First-principles data

DFT (r2SCAN) run on tetragonal La2Pd3PtGe4 (P-4m2) finished: Drude plasma energy ħΩ_p = 4.45 eV, r.m.s. Fermi speed = 5.13 ×10⁵ m/s, λ × ρ_0 = 13.6 ×10⁻¹⁶ Ω m², lowest Drude plasma frequency = 2.75 eV, ħω_p (max) = 5.09 eV, best-axis ρλ = 10.5 ×10⁻¹⁶ Ω m²